First-principles data

Calculations on KYSe2 (P-3m1) with PET-OMAD-S+D3(BJ) (machine-learned potential) yield a formation energy of -1.77 eV atom⁻¹.
Calculations on MgCdZn (Imma) with hybrid DFT (HSE06) yield a formation energy of -0.04 eV atom⁻¹.
With PBEsol+D3(BJ), we obtain for Cd2Sn2As2BiSb (C2) (remark: doubtful: it includes the strain energy of another functional's geometry) a formation energy of 0.09 eV atom⁻¹.
With DFT (PBEsol), we obtain for YNi₂Ga (R3̄m) a formation energy of -0.55 eV atom⁻¹.
With AM05, we obtain for Be₂CdZnSe₄ (P3m1) (remark: doubtful: it includes the strain energy of another functional's geometry) a formation energy of -0.60 eV atom⁻¹.
With hybrid DFT (HSE06), we obtain for AuCu5In2 (I4/mmm) (remark: doubtful: it includes the strain energy of another functional's geometry) a formation energy of -0.06 eV atom⁻¹.
Calculations on CdHgZn₂Te₄ (P4̄2m) with MACE-MPA-0+D3(BJ) (machine-learned potential) yield a formation energy of -0.29 eV atom⁻¹.
Calculations on CsRb₂WO₃F₃ (R3) with mBEEF yield a formation energy of -2.75 eV atom⁻¹.
Calculations on Sc₃PtNi₂ (P4/mmm) with vdW-DF yield a formation energy of -0.78 eV atom⁻¹.
With optB88-vdW, we obtain for ordered WSe₁.₂₅Te₀.₇₅ (P3m1) a formation energy of -0.30 eV atom⁻¹.
Calculations on MnGaSn (I4mm) with WC (remark: not the ground state; doubtful: it includes the strain energy of another functional's geometry) yield a formation energy of 0.13 eV atom⁻¹.
With OFR2, we obtain for Ca₃SnGe₂Te₆ (P1) (remark: doubtful: it includes the strain energy of another functional's geometry) a formation energy of -0.92 eV atom⁻¹.
Measurements on Cu3N (Pm-3m) find a formation enthalpy of 17.8 kcal/mol (298 K). With RPA@r²SCAN, we obtain for anti-ReO3 copper(I) nitride a formation energy of 0.25 eV atom⁻¹.
Calculations on Hf₂ZrVN₄ (P3m1) with MACE-MPA-0 (machine-learned potential) yield a formation energy of -1.52 eV atom⁻¹.
Calculations on Y2AgSn (Fm-3m) with AM05 yield a formation energy of -0.56 eV atom⁻¹.
With DFT (r2SCAN), we obtain for Ti₂Pd₂GeSi (R3m) a formation energy of -0.69 eV atom⁻¹.
With DFT (PBEsol), we obtain for Hg₃SSe₂ (P3m1) a formation energy of -0.20 eV atom⁻¹.
Calculations on HfRuIrAl (F4̄3m) with vdW-DF2 yield a formation energy of -0.97 eV atom⁻¹.
Calculations on Zr2Ir (I4/mmm) with optPBE-vdW yield a formation energy of -0.66 eV atom⁻¹.
With AM05, we obtain for Co₂AlSi₂ (P3̄m1) a formation energy of -0.64 eV atom⁻¹.
With hybrid DFT (HSE06), we obtain for IrAsTe (Pmn2₁) (remark: doubtful: it includes the strain energy of another functional's geometry) a formation energy of -0.63 eV atom⁻¹.
Calculations on LuNi4Ge (F-43m) with hybrid DFT (HSE06) yield a formation energy of -0.28 eV atom⁻¹.
With RPA@r²SCAN, we obtain for NaCuS (P6₃/mmc) a formation energy of -0.89 eV atom⁻¹.
In experiments on CaH2 (Pnma), the formation enthalpy is -186.3 kJ/mol (298 K). Calculations on Ni2In-type calcium hydride (input structure: Cmcm, No. 63) with PET-OMAD-S (machine-learned potential) yield a formation energy of -0.58 eV atom⁻¹.